Q: What does HSE12 give for CaPtO3 (Cmcm) (+2.25% shear strain between [100] and [010])?
A: The computed smallest direct gap is 3.675 eV.

Task: estimate the DFT (PBEsol) result for CuCo7Ta3Nb (P3m1, trigonal) (+3% [1-100]/[0001] shear strain).
Answer: density of states within about 0.4 eV of the Fermi level 1.341 states/eV per atom, spin polarisation near the Fermi level -7.70 %, largest spin moment on one atom 0.754 μB, energy relative to the unstrained cell 2.359 meV/atom and shear stress 2.062 GPa

Q: What does r2SCAN+D3(BJ) give for ruthenium(III) iodide (RuI3) (P63/mcm, hexagonal) (+4.5% [0001]/[1-100] shear strain)?
A: The computed band gap is 0.00 eV.

Q: What does DFT (PBEsol) give for ZnTi3N2 (P63/mmc, hexagonal)?
A: The density of states within about 0.4 eV of the Fermi level is 0.495 states/eV per atom.